formula  symmetry  theory  remark  maximum zone-center phonon frequency (no LO-TO splitting) [cm-1]
Ru2TaSb  No. 123  PET-MAD-S 1.6 (machine-learned potential)  without LO-TO splitting  203